formula  system  method  remark  result
benzotriazole adsorbed on dried amorphous SiO2, with strained, exposed Si and 1.4 free OH per nm²  coverage 0.69 per nm², intact  r2SCAN+rVV10  one small patch, and a learned potential made the glass; the surface is metastable, as it has a lower form  deformation energy of the surface 1.00 eV; deformation energy of the adsorbate 0.09 eV; interaction energy of the deformed adsorbate and surface -2.83 eV; nonlocal dispersion term of the adsorption energy -0.35 eV
Sn(NMe2)4 adsorbed on Si(110), with one H on each top Si atom  molecular adsorption, coverage 0.80 nm⁻²  r2SCAN+rVV10  -  deformation energy of the surface 0.01 eV; deformation energy of the adsorbate 0.15 eV; interaction energy of the deformed adsorbate and surface -0.70 eV; nonlocal dispersion term of the adsorption energy -0.51 eV
Zr(NMe2)4 adsorbed on bare Ru(0001)  molecular adsorption, coverage 0.99 nm⁻²  r2SCAN+rVV10  -  deformation energy of the surface 0.54 eV; deformation energy of the adsorbate 1.14 eV; interaction energy of the deformed adsorbate and surface -5.72 eV; nonlocal dispersion term of the adsorption energy -1.53 eV
Cl2 adsorbed on chlorinated rutile TiO2(110), with 2.6 terminal Cl and 2.6 bridging Cl per nm²  coverage 0.87 per nm², intact  r2SCAN+rVV10  -  deformation energy of the surface 0.18 eV; deformation energy of the adsorbate 0.06 eV; interaction energy of the deformed adsorbate and surface -1.10 eV; nonlocal dispersion term of the adsorption energy -0.35 eV; zero-point energy change on adsorption 0.03 eV; highest harmonic wavenumber of the adsorbate 408 cm-1
N₂H₄/O-terminated TiN(111), O filling the next N layer, one in three O bearing H  molecular adsorption, coverage 1.08 nm⁻²  r2SCAN+rVV10  an idealized termination; at best metastable, as a reacted form is lower in r2SCAN+rVV10  deformation energy of the surface 0.35 eV; deformation energy of the adsorbate 0.01 eV; interaction energy of the deformed adsorbate and surface -1.25 eV; nonlocal dispersion term of the adsorption energy -0.19 eV; zero-point energy change on adsorption 0.09 eV; highest harmonic wavenumber of the adsorbate 3549 cm-1
SiMe(NMe2)3 adsorbed on bare Cu(111)  molecular adsorption, coverage 1.14 nm⁻²  r2SCAN+rVV10  -  deformation energy of the surface 0.20 eV; deformation energy of the adsorbate 0.74 eV; interaction energy of the deformed adsorbate and surface -1.91 eV; nonlocal dispersion term of the adsorption energy -0.88 eV
CH₂F₂ adsorbed on a bare NiAl(110) slab  molecular adsorption, coverage 1.08 nm⁻²  r2SCAN+rVV10  -  deformation energy of the surface 0.00 eV; deformation energy of the adsorbate 0.00 eV; interaction energy of the deformed adsorbate and surface -0.25 eV; nonlocal dispersion term of the adsorption energy -0.14 eV; zero-point energy change on adsorption 0.01 eV; highest harmonic wavenumber of the adsorbate 3104 cm-1
SiMe3(NMe2) adsorbed on bare C54-TiSi2(001)  molecular adsorption, coverage 0.64 nm⁻²  r2SCAN+rVV10  the thin slab distorts; the surface is metastable, as it has a lower form; a bond of the surface opens  deformation energy of the surface 0.31 eV; deformation energy of the adsorbate 0.38 eV; interaction energy of the deformed adsorbate and surface -1.82 eV; nonlocal dispersion term of the adsorption energy -0.52 eV